Ir(acac)(CO)₂(a) → Ir(CH₃C(O)CC(CH₃)O)(CO)₂(a) + H(a) over Ir(211) with 7.7 nm⁻² of preadsorbed CO (1.82 nm² cell, acac: acetylacetonate) was studied in r2SCAN+rVV10//rev-vdW-DF2 (remark: the same calculation in rev-vdW-DF2 missed its lab check on clean surfaces' barriers; an adsorbed state may be short-lived; it may split as it lands; the barrier may be far too high, as the path may not begin at the reactant's lowest pose), where its activation barrier from the adsorbed reactant equals 0.77 eV.
Within RPBE//rev-vdW-DF2, the reaction RuCp2* → Ru(cyclo[CCHCHCHCH])(Cp)* + H* on Ru(0001) precovered with 7.5 CO per nm² (1.59 nm² cell) (remark: the reactant is unbound in this method, so this means little) is found to have an activation barrier from the adsorbed reactant of 0.55 eV.
the reaction Rh(MeCp)(chd)* → Rh(cyclo[C(CH2)CHCHCHCH])(chd)* + H* on Rh(211) precovered with 7.9 O per nm² (1.78 nm² cell, chd: 1,3-cyclohexadiene) was studied in optB88-vdW//rev-vdW-DF2 (remark: the same calculation in rev-vdW-DF2 missed its lab check on clean surfaces' barriers; the layer rearranges into a higher form than its reference, and a lower one may exist; an adsorbate's ring lies on the surface, and has nearly left its metal), where its activation barrier from the adsorbed reactant equals 0.50 eV.
Within optB88-vdW//rev-vdW-DF2, the formation of CH₂CH₂OH* and H* from CH₃CH₂OH* on the Mo(110) slab with EtCp preadsorbed at a surface density of 2.3 nm⁻² (1.75 nm² cell) (remark: the same calculation in rev-vdW-DF2 missed its lab check on clean surfaces' barriers) is found to have an activation barrier from the adsorbed reactant of 0.91 eV, a reverse activation barrier from the separately adsorbed products of 0.92 eV and an energy of the transition state relative to the gas-phase reactant of 0.33 eV.
AlH2(Cp)* → AlH₂* + (Cp)* on Al/Ru-terminated RuAl(110) was studied in optB88-vdW//rev-vdW-DF2 (remark: the same calculation in rev-vdW-DF2 missed its lab check; an adsorbate's ring lies on the surface, and has nearly left its metal; only an estimate, as no saddle converged; further bonds break past the saddle), where its activation barrier from the adsorbed reactant equals 0.79 eV.
Co(CH₂CHCH₂)(CO)₃* dissociation to Co(CO)₃* and CH₂CHCH₂* on Si-precovered, Si-terminated CoSi₂(111) (16.1 added atoms/nm²) (1.49 nm² cell) was studied in r2SCAN+rVV10//rev-vdW-DF2 (remark: the same calculation in rev-vdW-DF2 missed its lab check on clean surfaces' barriers), where its activation barrier from the adsorbed reactant equals 1.36 eV and its energy of the transition state relative to the gas-phase reactant equals 0.14 eV.
the reaction Hf(N(CH3)2)2CpN* → Hf(N(CH3)2)CpN* + N(CH3)2* on Hf/N-terminated HfN(100) was studied in rev-vdW-DF2 (remark: this method missed its lab check), where its activation barrier from the adsorbed reactant equals 0.35 eV.